Relaxed structures from a DFT study of interstitial O near the interface of orthorhombic Hf0.5Zr0.5O2(100) on amorphous SiO2

They can include metastable forms and reference structures, such as a clean host or a free molecule. Learned potentials proposed many of the starting structures, and made any amorphous part.

A periodic cell (Hf25O175Si37Zr25, charge -2), relaxed in HSE06:
262
Lattice="11.3069 0 0 0.0483 11.343 0 0 0 25.8547" pbc="T T T"
O 9.683 7.989 0.026
O 11.205 10.245 0.043
O 6.737 1.061 0.141
O 9.309 1.871 0.24
O 2.881 6.004 0.171
O 4.946 7.644 0.246
O 0.343 6.79 0.322
O 7.259 8.85 0.254
O 4.912 4.156 0.375
O 2.449 10.933 0.376
Zr 9.103 4.127 0.944
Zr 2.397 1.836 0.962
Hf 1.09 4.98 0.968
Hf 3.555 9.322 1.11
Zr 11.287 8.596 1.221
Hf 5.901 2.79 1.339
Zr 4.643 5.836 1.32
Zr 6.829 10.701 1.283
Hf 10.447 0.603 1.431
Hf 8.217 7.403 1.413
O 8.782 10.748 1.728
O 4.232 1.627 1.765
O 10.896 3.707 1.819
O 6.585 6.214 1.863
O 1.85 8.464 1.887
O 0.921 1.091 2.439
O 7.671 3.332 2.4
O 1.996 3.412 2.414
O 5.314 10.088 2.403
O 8.876 5.616 2.574
O 9.895 7.933 2.571
O 6.461 1.029 2.711
O 3.175 5.589 2.65
O 4.136 7.922 2.674
O 11.01 10.238 2.685
O 0.685 6.15 2.921
O 5.273 4.069 2.961
O 7.477 8.694 2.953
O 3.009 10.741 2.997
O 9.772 1.638 3.07
Zr 4.593 0.518 3.622
Zr 0.236 2.854 3.613
Zr 2.406 7.331 3.639
Zr 7.048 5.129 3.655
Zr 9.257 9.695 3.745
Hf 7.932 1.819 4.009
Hf 3.411 4.086 4.016
Hf 10.29 6.305 4.029
Hf 5.644 8.594 3.981
Hf 1.251 10.88 3.981
O 3.492 2.001 4.424
O 10.326 4.249 4.493
O 5.82 6.537 4.456
O 1.249 8.802 4.495
O 8.087 11.112 4.499
O 0.495 1.285 4.992
O 7.277 3.566 5.028
O 5.048 10.348 5.012
O 2.738 5.823 5.109
O 9.556 8.102 5.063
O 1.66 3.561 5.191
O 8.465 5.83 5.214
O 6.169 1.298 5.283
O 3.944 8.078 5.271
O 10.719 10.374 5.261
O 9.159 2.034 5.709
O 4.671 4.274 5.678
O 0.18 6.547 5.696
O 6.959 8.826 5.654
O 2.47 11.099 5.681
Zr 2.277 1.814 6.277
Zr 9.088 4.088 6.303
Zr 4.552 6.349 6.301
Zr 0.055 8.643 6.301
Zr 6.829 10.899 6.291
Hf 10.339 0.637 6.608
Hf 5.832 2.88 6.645
Hf 8.114 7.442 6.623
Hf 3.612 9.685 6.629
Hf 1.344 5.144 6.657
O 4.106 1.754 7.139
O 10.922 4.003 7.132
O 6.408 6.26 7.096
O 1.895 8.563 7.127
O 8.665 10.819 7.129
O 0.802 1.155 7.551
O 5.378 10.228 7.62
O 7.604 3.439 7.681
O 3.12 5.676 7.671
O 9.893 7.965 7.654
O 8.754 5.703 7.84
O 11.023 10.247 7.841
O 6.469 1.167 7.892
O 1.976 3.407 7.87
O 4.225 7.983 7.874
O 9.743 1.745 8.339
O 0.734 6.273 8.327
O 7.505 8.567 8.316
O 3.026 10.84 8.346
O 5.227 3.982 8.37
Zr 4.702 0.666 8.947
Zr 0.172 2.882 8.932
Zr 6.922 5.221 8.913
Zr 2.464 7.433 8.919
Zr 9.222 9.78 8.918
Hf 10.206 6.42 9.227
Hf 1.198 10.864 9.218
Hf 7.91 1.892 9.3
Hf 3.401 4.056 9.336
Hf 5.682 8.686 9.272
O 5.67 6.595 9.664
O 1.173 8.784 9.665
O 10.272 4.353 9.795
O 8.087 11.211 9.817
O 3.526 2.017 9.924
O 0.717 1.29 10.055
O 2.739 5.836 10.235
O 9.575 8.183 10.248
O 5.112 10.456 10.189
O 7.282 3.697 10.373
O 8.397 5.974 10.405
O 10.666 10.477 10.42
O 1.548 3.601 10.492
O 6.131 1.458 10.552
O 3.855 8.207 10.565
O 9.15 2.146 10.942
O 6.908 8.874 10.94
O 4.639 4.305 11.036
O 11.318 6.53 11.025
O 2.27 10.882 11.13
Zr 9.018 4.239 11.464
Zr 4.426 6.413 11.457
Zr 0.079 8.709 11.454
Zr 2.166 1.706 11.566
Zr 6.66 10.931 11.585
Hf 1.184 5.149 11.944
Hf 8.21 7.569 11.855
Hf 9.87 0.468 11.958
Hf 5.906 3.044 12.084
O 6.367 6.358 12.153
O 1.752 8.332 12.327
Hf 3.29 9.558 12.313
O 8.375 10.751 12.444
O 10.8 3.903 12.531
O 0.433 1.452 12.586
O 2.924 5.939 12.794
O 3.553 1.042 12.917
O 9.9 8.153 12.91
O 2.177 3.384 12.961
O 8.783 5.803 12.968
O 10.96 10.315 13.021
O 6.158 1.228 13.062
O 5.146 10.385 13.062
O 7.459 3.826 13.174
O 4.615 7.718 13.213
O 9.513 1.773 13.508
Si 10.903 2.549 13.455
O 4.702 3.455 13.619
Si 6.094 7.2 13.578
O 7.289 8.234 13.564
Si 4.845 0.523 13.736
O 0.764 5.826 13.831
Si 7.824 5.145 14.116
Si 10.329 9.239 14.051
Si 3.209 3.531 14.222
O 2.697 9.874 14.222
Si 2.251 6.129 14.325
O 6.497 5.985 14.619
O 0.193 2.777 14.918
O 0.286 8.718 14.896
O 2.96 4.892 15.081
O 9.185 9.567 15.15
O 2.503 7.435 15.227
Si 1.868 8.929 15.209
O 4.83 0.703 15.366
O 2.937 2.393 15.37
O 8.717 4.991 15.467
O 0.423 0.321 16.034
Si 11.248 1.849 16.2
Si 4.146 1.879 16.284
O 9.658 1.755 16.533
O 5.13 3.162 16.528
O 9.548 7.342 16.495
Si 9.23 8.929 16.64
Si 9.426 5.748 16.717
O 1.782 9.538 16.74
O 10.814 4.987 17.072
Si 0.554 10.5 17.167
O 0.66 2.647 17.416
O 7.554 3.06 17.363
O 7.8 9.127 17.437
O 10.446 9.702 17.407
O 3.687 1.446 17.802
Si 8.806 2.182 17.821
Si 6.085 3.558 17.756
O 8.642 5.561 18.109
Si 11.131 3.812 18.153
O 6.119 5.13 18.181
O 0.831 11.324 18.542
O 8.255 0.875 18.588
O 9.79 3.089 18.746
Si 7.09 8.907 18.896
O 5.59 2.71 19.043
Si 7.358 5.803 19.013
O 5.476 9.042 19.183
Si 4.24 1.856 19.282
O 7.329 7.376 19.312
O 0.675 4.363 19.38
O 1.32 6.91 19.72
O 7.779 9.979 19.895
Si 8.476 0.064 19.958
Si 0.316 10.933 20.014
O 4.627 0.519 20.086
O 0.572 9.361 20.095
O 10.071 11.186 20.227
O 3.312 2.687 20.345
O 7.492 5.079 20.446
Si 1.188 5.453 20.408
O 3.104 8.745 20.434
Si 1.576 8.242 20.6
Si 4.71 8.806 20.612
O 2.653 5.104 20.95
O 1.008 0.429 21.156
O 7.949 0.961 21.172
O 5.099 4.357 21.219
Si 3.586 3.896 21.422
O 5.202 7.465 21.373
Si 4.673 0.184 21.672
Si 6.596 4.636 21.709
O 0.205 5.548 21.693
O 5.096 9.968 21.675
O 1.095 7.958 22.122
O 7.242 3.285 22.287
O 3.27 0.419 22.376
Si 7.235 1.685 22.392
O 5.734 1.103 22.467
Si 1.699 0.646 22.582
O 6.505 5.789 22.843
Si 0.471 6.646 22.862
Si 5.467 7.034 22.915
O 3.373 3.635 23.012
O 1.39 2.124 23.159
O 4.096 6.68 23.667
O 10.414 6.796 23.701
O 1.24 10.911 23.684
O 8.063 1.377 23.752
O 6.162 8.234 23.767
O 1.632 6.23 23.879
Si 2.503 2.845 24.14
Si 2.844 6.957 24.696
O 3.3 1.733 24.97
O 2.683 8.484 25.178
Si 7.926 1.895 25.26
Si 10.194 6.453 25.291
Si 5.869 8.68 25.279
Si 1.142 11.089 25.274
O 1.865 3.584 25.485
O 10.682 4.812 25.529
O 7.449 3.399 25.613
O 5.202 10.104 25.654
O 0.582 1.213 25.774
O 8.642 5.904 25.821

A periodic cell (Hf25O175Si37Zr25, charge +2), relaxed in HSE06:
262
Lattice="11.3069 0 0 0.0483 11.343 0 0 0 25.8547" pbc="T T T"
O 9.691 7.939 -0.002
O 11.205 10.22 0.048
O 6.744 1.021 0.195
O 2.881 5.965 0.152
O 4.968 7.613 0.22
O 9.313 1.842 0.297
O 0.342 6.732 0.31
O 7.276 8.809 0.25
O 4.897 4.08 0.416
O 2.453 10.879 0.369
Zr 2.426 1.783 0.934
Zr 9.124 4.073 0.93
Hf 1.097 4.919 0.915
Hf 3.559 9.238 1.013
Zr 11.292 8.546 1.178
Zr 4.65 5.804 1.266
Zr 6.834 10.64 1.277
Hf 10.469 0.551 1.427
Hf 5.92 2.731 1.362
Hf 8.231 7.349 1.374
O 4.248 1.566 1.798
O 10.917 3.665 1.839
O 8.794 10.7 1.762
O 6.593 6.155 1.864
O 1.856 8.421 1.878
O 7.698 3.278 2.435
O 2.026 3.356 2.434
O 5.318 10.055 2.411
O 0.929 1.041 2.466
O 9.904 7.882 2.542
O 3.227 5.543 2.645
O 8.895 5.559 2.567
O 4.16 7.876 2.631
O 11.027 10.179 2.699
O 6.491 0.97 2.76
O 0.716 6.105 2.926
O 5.306 3.98 3.015
O 7.488 8.653 2.951
O 9.801 1.577 3.114
O 3.011 10.706 3.058
Zr 4.592 0.465 3.601
Zr 0.263 2.792 3.59
Zr 7.063 5.064 3.616
Zr 2.421 7.285 3.573
Zr 9.262 9.644 3.698
Hf 5.643 8.553 3.931
Hf 7.963 1.759 4.009
Hf 3.431 4.024 3.981
Hf 10.308 6.25 3.977
Hf 1.251 10.831 3.979
O 3.507 1.939 4.48
O 10.347 4.191 4.519
O 5.838 6.495 4.459
O 1.252 8.743 4.503
O 8.132 11.057 4.564
O 9.581 8.04 5.028
O 5.073 10.3 5.035
O 0.511 1.233 5.051
O 7.316 3.507 5.059
O 2.762 5.764 5.095
O 1.677 3.502 5.204
O 8.472 5.776 5.184
O 3.945 8.037 5.231
O 6.205 1.242 5.342
O 10.717 10.321 5.316
O 4.697 4.212 5.696
O 0.181 6.48 5.702
O 6.976 8.786 5.652
O 2.467 11.044 5.73
O 9.181 1.966 5.785
Zr 2.293 1.751 6.25
Zr 9.116 4.032 6.246
Zr 4.591 6.292 6.215
Zr 0.08 8.564 6.248
Zr 6.869 10.837 6.265
Hf 8.13 7.379 6.53
Hf 10.359 0.564 6.635
Hf 5.875 2.837 6.621
Hf 1.379 5.085 6.599
Hf 3.651 9.631 6.571
O 6.432 6.194 7.086
O 1.924 8.524 7.122
O 4.143 1.699 7.175
O 10.946 3.94 7.171
O 8.658 10.801 7.264
O 0.823 1.085 7.636
O 9.883 7.916 7.609
O 7.637 3.388 7.722
O 3.16 5.61 7.655
O 5.405 10.192 7.664
O 8.777 5.633 7.785
O 4.289 7.929 7.811
O 1.999 3.352 7.883
O 11.005 10.173 7.918
O 6.537 1.107 7.979
O 0.775 6.226 8.303
O 7.529 8.513 8.284
O 5.266 3.921 8.394
O 3.069 10.76 8.374
O 9.765 1.699 8.492
Zr 2.524 7.377 8.812
Zr 4.713 0.623 8.88
Zr 0.188 2.854 8.892
Zr 6.949 5.187 8.859
Zr 9.204 9.662 8.918
Hf 10.214 6.328 9.083
Hf 5.702 8.645 9.204
Hf 1.229 10.762 9.178
Hf 7.903 1.942 9.331
Hf 3.442 4.014 9.264
O 5.719 6.585 9.647
O 1.266 8.714 9.653
O 10.292 4.28 9.803
O 3.521 1.944 9.905
O 9.65 8.051 10.147
O 0.538 1.167 10.172
O 2.743 5.782 10.206
O 8.409 11.291 10.213
O 8.415 5.937 10.35
O 5.155 10.431 10.288
O 7.288 3.696 10.412
O 6.157 1.413 10.542
O 3.925 8.162 10.479
O 10.81 10.253 10.544
O 1.614 3.474 10.552
O 7.138 9.041 10.782
O 11.325 6.446 10.949
O 4.652 4.281 11.02
O 2.355 10.895 11.089
O 9.056 2.215 11.216
Zr 4.459 6.38 11.407
Zr 0.184 8.435 11.402
Hf 10.181 0.603 11.474
Zr 2.251 1.565 11.483
Zr 9.046 4.301 11.498
Zr 6.642 10.968 11.507
Hf 8.24 7.573 11.717
Hf 1.269 5.155 11.777
Hf 5.919 3.107 12.121
O 6.399 6.451 12.099
Hf 3.438 9.502 12.222
O 1.884 8.272 12.257
O 10.88 3.888 12.457
O 0.4 1.425 12.679
O 9.823 8.484 12.707
O 2.962 5.87 12.759
O 3.623 1.184 12.866
O 6.191 1.264 13.031
O 8.842 5.915 12.95
O 5.198 10.455 13.025
O 4.62 7.79 13.123
O 9.573 10.983 13.065
O 1.937 3.35 13.24
O 7.465 3.952 13.196
O 7.268 8.454 13.334
Si 0.342 2.859 13.434
Si 6.135 7.356 13.492
O 4.604 3.582 13.595
O 0.714 5.858 13.619
Si 4.859 0.575 13.731
Si 9.957 9.629 13.886
O 2.768 10.026 14.028
Si 7.873 5.285 14.13
Si 2.151 6.234 14.204
O 0.229 9.457 14.217
Si 3.206 3.67 14.374
O 6.581 6.209 14.572
O 8.066 1.499 14.766
O 11.102 2.764 14.893
O 2.191 7.634 14.949
Si 1.714 9.187 14.899
O 2.842 5.067 15.103
O 9.024 9.493 15.168
O 4.773 0.769 15.334
O 7.565 0.608 15.373
O 2.934 2.512 15.464
O 8.735 5.077 15.467
O 0.374 0.407 15.972
Si 4.159 1.924 16.345
Si 11.133 1.882 16.253
O 5.17 3.191 16.527
O 9.657 7.374 16.484
O 1.6 9.577 16.468
O 9.621 1.699 16.742
Si 9.189 8.914 16.674
Si 9.448 5.798 16.756
O 10.82 5.017 17.087
Si 0.494 10.566 17.096
O 10.387 9.788 17.332
O 0.65 2.712 17.352
O 7.584 3.161 17.422
O 7.776 9.045 17.475
O 3.708 1.451 17.826
Si 6.092 3.615 17.796
Si 8.776 2.259 17.991
O 8.625 5.647 18.11
Si 11.164 3.858 18.181
O 6.105 5.188 18.202
O 0.896 11.298 18.475
O 8.125 1.013 18.757
O 9.83 3.17 18.825
O 5.581 2.742 19.047
Si 7.084 8.889 18.96
Si 7.356 5.825 19.059
O 5.471 9.035 19.206
Si 4.261 1.858 19.324
O 0.802 4.366 19.342
O 7.334 7.378 19.434
O 1.382 6.911 19.71
O 7.805 9.982 19.898
Si 8.487 0.066 20.009
O 0.56 9.341 20.04
Si 0.348 10.919 19.955
O 4.675 0.523 20.106
O 10.108 11.232 20.071
O 3.311 2.674 20.368
O 7.517 5.01 20.436
Si 1.263 5.455 20.399
O 3.095 8.79 20.467
Si 1.576 8.25 20.594
Si 4.701 8.8 20.636
O 2.715 5.114 20.98
O 1.035 0.386 21.123
O 8.055 0.845 21.326
O 5.142 4.285 21.255
Si 3.615 3.879 21.443
O 5.17 7.436 21.372
O 0.233 5.526 21.649
Si 4.705 0.168 21.692
Si 6.643 4.58 21.722
O 5.125 9.951 21.696
O 1.067 7.955 22.11
O 7.309 3.241 22.309
O 3.289 0.397 22.382
Si 7.272 1.643 22.445
O 5.759 1.091 22.493
Si 1.714 0.604 22.555
O 6.541 5.761 22.828
Si 0.466 6.619 22.822
Si 5.486 6.988 22.892
O 3.386 3.612 23.032
O 1.401 2.073 23.159
O 4.128 6.621 23.675
O 10.412 6.73 23.678
O 6.186 8.194 23.743
O 1.246 10.874 23.672
O 8.077 1.331 23.819
O 1.627 6.197 23.85
Si 2.516 2.795 24.122
Si 2.849 6.897 24.651
O 3.315 1.691 24.977
O 2.688 8.425 25.157
Si 5.899 8.644 25.241
Si 7.932 1.853 25.304
Si 10.198 6.397 25.258
Si 1.147 11.055 25.253
O 1.876 3.528 25.483
O 10.687 4.749 25.521
O 5.226 10.062 25.646
O 7.445 3.355 25.663
O 0.597 1.172 25.793
O 8.653 5.85 25.815

A periodic cell (Hf25O174Si37Zr25), relaxed in r2SCAN:
261
Lattice="11.3069 0 0 0.0483 11.343 0 0 0 25.8547" pbc="T T T"
O 9.66 7.897 0.024
O 11.193 10.172 0.046
O 6.728 0.95 0.176
O 2.847 5.929 0.159
O 4.921 7.574 0.247
O 9.298 1.751 0.261
O 0.322 6.688 0.322
O 7.241 8.749 0.272
O 4.861 4.007 0.421
O 2.438 10.845 0.4
Zr 9.107 4.006 0.938
Zr 2.411 1.743 0.968
Hf 1.074 4.882 0.967
Hf 3.537 9.23 1.12
Zr 11.28 8.507 1.204
Zr 4.624 5.747 1.287
Zr 6.83 10.592 1.32
Hf 10.456 0.5 1.449
Hf 5.9 2.663 1.369
Hf 8.208 7.293 1.406
O 4.242 1.477 1.802
O 10.911 3.57 1.828
O 8.799 10.621 1.761
O 6.575 6.084 1.862
O 1.842 8.345 1.908
O 7.685 3.201 2.429
O 0.934 0.963 2.484
O 2.018 3.29 2.462
O 5.312 9.974 2.458
O 8.886 5.489 2.569
O 9.899 7.809 2.562
O 3.201 5.463 2.658
O 4.146 7.803 2.68
O 11.023 10.125 2.735
O 6.478 0.905 2.768
O 0.697 6.007 2.922
O 5.286 3.893 3.026
O 7.474 8.569 2.978
O 9.78 1.51 3.104
O 3.003 10.601 3.059
Zr 0.26 2.717 3.632
Zr 7.055 4.984 3.647
Zr 2.412 7.214 3.635
Zr 4.593 0.405 3.655
Zr 9.261 9.565 3.755
Hf 7.956 1.696 4.037
Hf 3.424 3.952 4.022
Hf 10.298 6.172 4.001
Hf 5.633 8.482 3.99
Hf 1.254 10.758 4.03
O 3.489 1.867 4.493
O 10.333 4.114 4.511
O 5.821 6.415 4.472
O 1.246 8.674 4.524
O 8.098 10.981 4.564
O 9.563 7.944 5.042
O 0.499 1.149 5.076
O 7.287 3.425 5.071
O 2.762 5.69 5.119
O 5.053 10.234 5.088
O 1.667 3.433 5.23
O 8.468 5.678 5.194
O 3.933 7.981 5.289
O 6.171 1.176 5.353
O 10.719 10.21 5.38
O 9.185 1.871 5.733
O 4.67 4.115 5.735
O 0.199 6.409 5.687
O 6.958 8.703 5.672
O 2.479 10.972 5.763
Zr 2.29 1.696 6.347
Zr 9.118 3.931 6.294
Zr 4.586 6.227 6.279
Zr 0.089 8.465 6.319
Zr 6.838 10.781 6.308
Hf 8.126 7.279 6.544
Hf 10.375 0.484 6.694
Hf 5.841 2.752 6.689
Hf 1.385 5.006 6.65
Hf 3.652 9.595 6.665
O 6.436 6.072 7.096
O 10.953 3.899 7.17
O 1.93 8.513 7.167
O 4.138 1.597 7.253
O 8.625 10.704 7.267
O 9.853 7.879 7.613
O 0.847 0.989 7.675
O 7.623 3.312 7.739
O 3.164 5.545 7.686
O 8.796 5.576 7.812
O 5.429 10.114 7.765
O 1.98 3.299 7.921
O 4.302 7.862 7.858
O 6.507 1.028 8.018
O 10.949 10.165 8.124
O 0.787 6.267 8.249
O 9.719 1.669 8.259
O 7.489 8.359 8.253
O 5.275 3.862 8.44
O 3.096 10.67 8.492
Zr 6.983 5.109 8.911
Zr 2.522 7.355 8.892
Zr 0.048 2.783 8.994
Zr 9.044 9.576 8.966
Zr 4.734 0.529 9.09
Hf 10.275 6.335 9.124
Hf 3.436 3.968 9.289
Hf 5.695 8.579 9.266
Hf 1.232 10.736 9.348
Hf 7.914 1.853 9.351
O 5.754 6.525 9.674
O 10.368 4.404 9.781
O 1.326 8.698 9.764
O 3.595 1.972 9.955
O 0.586 1.163 10.227
O 2.797 5.741 10.24
O 9.766 8.065 10.19
O 8.587 11.321 10.24
O 8.433 5.897 10.381
O 1.616 3.469 10.52
O 7.338 3.55 10.491
O 3.947 8.112 10.507
O 5.235 10.26 10.519
O 6.272 1.2 10.645
O 9.562 2.316 10.582
O 7.425 9.097 10.578
O 0.174 6.451 10.887
O 11.093 10.278 10.966
O 4.687 4.28 11.101
O 2.575 11.079 11.179
Zr 9.082 4.165 11.531
Zr 4.494 6.363 11.475
Hf 10.179 0.671 11.582
Zr 2.286 1.761 11.635
Zr 0.278 8.373 11.608
Hf 8.344 7.543 11.656
Zr 6.878 10.826 11.731
Hf 1.357 5.119 11.833
O 6.455 6.664 12.1
Hf 3.566 9.645 12.232
O 2.026 8.439 12.35
Hf 5.803 3.117 12.369
O 10.991 4.03 12.42
O 0.468 1.453 12.757
O 4.077 1.598 12.791
O 2.988 6.046 12.811
O 9.816 8.373 12.805
O 9.187 10.859 12.938
O 9.397 2.265 13.014
O 2.221 3.502 13.028
O 8.909 5.943 12.951
O 7.226 8.824 13.079
O 4.659 7.954 13.185
O 5.245 10.617 13.16
O 6.517 1.337 13.272
O 7.325 4.153 13.26
Si 10.898 2.712 13.372
Si 6.205 7.635 13.442
O 0.669 6.206 13.491
Si 5.077 0.763 13.811
O 4.708 3.92 13.838
Si 9.822 9.649 13.832
O 2.749 10.269 14.014
Si 7.888 5.441 14.131
O 0.146 9.647 14.108
Si 2.089 6.446 14.192
Si 3.158 3.851 14.339
O 6.779 6.601 14.571
Si 1.661 9.403 14.816
O 11.302 2.988 14.879
O 2.146 7.845 14.958
O 2.644 5.21 15.1
O 8.95 9.513 15.171
O 4.837 0.971 15.406
O 2.91 2.657 15.427
O 8.697 5.161 15.506
O 0.171 0.533 15.949
Si 11.07 2.065 16.171
Si 4.104 2.109 16.353
O 1.484 9.764 16.402
O 9.485 2.032 16.499
O 9.65 7.44 16.546
O 5.048 3.41 16.647
Si 9.127 8.966 16.683
Si 9.41 5.862 16.797
Si 0.365 10.704 17.066
O 10.78 5.083 17.152
O 0.585 2.745 17.378
O 10.278 9.895 17.351
O 7.48 3.276 17.484
O 7.705 9.059 17.485
O 3.634 1.582 17.828
Si 8.72 2.356 17.876
Si 6.007 3.74 17.899
Si 11.115 3.891 18.21
O 8.575 5.718 18.154
O 6.046 5.301 18.355
O 0.719 0.061 18.471
O 8.212 0.991 18.564
O 9.766 3.188 18.811
Si 7.029 8.937 18.977
O 5.54 2.791 19.121
Si 7.347 5.91 19.155
O 5.405 9.001 19.196
Si 4.199 1.911 19.333
O 0.759 4.356 19.392
O 7.37 7.468 19.543
O 1.33 6.918 19.726
Si 8.438 0.158 19.928
O 7.674 10.112 19.874
O 0.543 9.376 19.981
Si 0.281 10.954 19.952
O 4.594 0.535 20.065
O 10.032 11.21 20.156
O 3.274 2.706 20.424
Si 1.221 5.465 20.43
O 7.521 5.074 20.522
O 3.043 8.794 20.503
Si 1.512 8.271 20.595
Si 4.654 8.795 20.641
O 2.675 5.146 21.025
O 0.988 0.393 21.132
O 7.966 1.068 21.155
O 5.111 4.352 21.29
O 5.129 7.438 21.387
Si 3.588 3.916 21.493
Si 4.665 0.18 21.653
O 0.182 5.54 21.67
O 5.111 9.968 21.663
Si 6.61 4.636 21.784
O 0.96 7.994 22.102
O 3.257 0.382 22.365
O 5.718 1.117 22.441
Si 7.225 1.695 22.413
O 7.248 3.3 22.403
Si 1.684 0.602 22.563
Si 0.41 6.642 22.84
O 6.506 5.811 22.893
Si 5.429 7.021 22.925
O 3.373 3.63 23.078
O 1.389 2.078 23.163
O 4.07 6.631 23.687
O 10.358 6.716 23.699
O 1.234 10.862 23.679
O 8.034 1.29 23.763
O 1.589 6.231 23.846
O 6.106 8.244 23.761
Si 2.504 2.78 24.154
Si 2.802 6.903 24.691
O 3.302 1.65 24.975
O 2.639 8.426 25.205
Si 7.911 1.783 25.277
Si 10.168 6.355 25.283
Si 5.846 8.623 25.29
Si 1.139 11.015 25.271
O 1.862 3.501 25.511
O 10.675 4.707 25.526
O 7.426 3.288 25.644
O 5.182 10.041 25.707
O 0.583 1.136 25.802
O 8.623 5.797 25.819
